First-principles data

1. wurtzite gallium mononitride (P6_3mc), Ca–vacancy defect pair (Ca_Ga–V_N), charge +1, spin 1/2, about Cs symmetry, nucleus: Ca with 3 N at 2.21 to 2.25 Å, part of the defect, 3.21 Å from the atom with the most spin: HSE06 CQ(⁴³Ca) -3.11 MHz, asymmetry of the EFG tensor 0.08, site spin magnetisation (Voronoi-cell integration) 0.133 electrons, local s-channel spin population (PAW-sphere projection) 0.018 electrons, p-orbital spin population in the atom's PAW sphere 0.009 electrons, Nd↑ − Nd↓ in the atom's PAW sphere 0.019 electrons
2. 4H-carborundum, Ca replacing Si (Ca_Si), 4H polytype, charge +1, spin 3/2, on the quasi-cubic site of Si, about Cs symmetry, nucleus: Ca with 5 C at 2.24 to 2.98 Å, part of the defect, 2.25 Å from the atom with the most spin: HSE06 (remark: a state with opposed spins is lower; the ground state is unsure) CQ(⁴³Ca) -0.68 MHz, asymmetry of the EFG tensor 0.60, site spin magnetisation (Voronoi-cell integration) 0.216 electrons, local s-channel spin population (PAW-sphere projection) -0.014 electrons, p-orbital spin population in the atom's PAW sphere 0.040 electrons, Nd↑ − Nd↓ in the atom's PAW sphere 0.177 electrons
3. monoclinic HfO2 (P21/c), Ca on Hf's site next to Si on Hf's site, charge -1, spin 1/2, about C1 symmetry, nucleus: Ca with 7 O at 2.19 to 2.78 Å, part of the defect, 2.78 Å from the atom with the most spin: HSE06 (remark: this charge is never the stable one) CQ(⁴³Ca) -6.03 MHz, asymmetry of the EFG tensor 0.65, site spin magnetisation (Voronoi-cell integration) 0.003 electrons, p-orbital spin population in the atom's PAW sphere 0.001 electrons